| crystal | symmetry | case | functional | result |
|---|---|---|---|---|
| rhombohedral CaGa₂N₂ | R3̄m, rhombohedral | temperature: 300 | r2SCAN | lattice thermal conductivity in its best direction at 300 K by the Boltzmann equation in r2SCAN 23.41 W/(m K); mean lattice thermal conductivity with one isotope of each element at 300 K by the Boltzmann equation in r2SCAN 23.36 W/(m K); share of the heat-carrying phonons' scattering that is by four-phonon collisions at 300 K by the Boltzmann equation in r2SCAN 3.6 %; free path beyond which half of the heat is carried at 300 K by the Boltzmann equation in r2SCAN 51.0 nm; lattice thermal conductivity along a at 300 K by the Boltzmann equation in r2SCAN 23.41 W/(m K); lattice thermal conductivity along b at 300 K by the Boltzmann equation in r2SCAN 23.41 W/(m K) |
| orthorhombic MgGaAlO₄ | Imma, orthorhombic | temperature: 300, grain: 20 | r2SCAN | lattice thermal conductivity in its best direction at 300 K by the Boltzmann equation in r2SCAN 41.72 W/(m K); mean lattice thermal conductivity with one isotope of each element at 300 K by the Boltzmann equation in r2SCAN 40.91 W/(m K); share of the heat-carrying phonons' scattering that is by four-phonon collisions at 300 K by the Boltzmann equation in r2SCAN 2.2 %; free path beyond which half of the heat is carried at 300 K by the Boltzmann equation in r2SCAN 124.5 nm; lattice thermal conductivity along a at 300 K by the Boltzmann equation in r2SCAN 40.29 W/(m K); lattice thermal conductivity along b at 300 K by the Boltzmann equation in r2SCAN 38.14 W/(m K) |
| hexagonal magnesium sulfide (MgS) | P6₃/mmc, hexagonal | - | r²SCAN+rVV10 | lattice thermal conductivity in its best direction at 300 K by the Boltzmann equation in r2SCAN 28.54 W/(m K) |
| triclinic GaGe₂SbTe₆ | P1, triclinic | - | r²SCAN+rVV10 | lattice thermal conductivity in its best direction at 300 K by the Boltzmann equation in r2SCAN 0.68 W/(m K) |
| cubic IrBe₄Al | F4̄3m, cubic | temperature: 300, grain: 20 | r²SCAN+rVV10 | lattice thermal conductivity in its best direction at 300 K by the Boltzmann equation in r2SCAN 30.30 W/(m K); mean lattice thermal conductivity with one isotope of each element at 300 K by the Boltzmann equation in r2SCAN 30.42 W/(m K); share of the heat-carrying phonons' scattering that is by four-phonon collisions at 300 K by the Boltzmann equation in r2SCAN 2.4 %; free path beyond which half of the heat is carried at 300 K by the Boltzmann equation in r2SCAN 122.8 nm; lattice thermal conductivity along a at 300 K by the Boltzmann equation in r2SCAN 30.30 W/(m K); lattice thermal conductivity along b at 300 K by the Boltzmann equation in r2SCAN 30.30 W/(m K) |
| rhombohedral Ba₂SbI | R3̄m, rhombohedral | temperature: 300 | r²SCAN+rVV10 | lattice thermal conductivity in its best direction at 300 K by the Boltzmann equation in r2SCAN 1.87 W/(m K); mean lattice thermal conductivity with one isotope of each element at 300 K by the Boltzmann equation in r2SCAN 1.66 W/(m K); share of the heat-carrying phonons' scattering that is by four-phonon collisions at 300 K by the Boltzmann equation in r2SCAN 18.0 %; free path beyond which half of the heat is carried at 300 K by the Boltzmann equation in r2SCAN 16.0 nm; lattice thermal conductivity along a at 300 K by the Boltzmann equation in r2SCAN 1.87 W/(m K); lattice thermal conductivity along b at 300 K by the Boltzmann equation in r2SCAN 1.87 W/(m K) |
| tetragonal yttrium oxyfluoride | P4/nmm, tetragonal | - | r2SCAN | lattice thermal conductivity in its best direction at 300 K by the Boltzmann equation in r2SCAN 6.80 W/(m K) |
| cubic TiPdPb | F4̄3m, cubic | temperature: 300 | r2SCAN | lattice thermal conductivity in its best direction at 300 K by the Boltzmann equation in r2SCAN 9.07 W/(m K); mean lattice thermal conductivity with one isotope of each element at 300 K by the Boltzmann equation in r2SCAN 9.24 W/(m K); share of the heat-carrying phonons' scattering that is by four-phonon collisions at 300 K by the Boltzmann equation in r2SCAN 10.1 %; free path beyond which half of the heat is carried at 300 K by the Boltzmann equation in r2SCAN 131.5 nm; lattice thermal conductivity along a at 300 K by the Boltzmann equation in r2SCAN 9.07 W/(m K); lattice thermal conductivity along b at 300 K by the Boltzmann equation in r2SCAN 9.07 W/(m K) |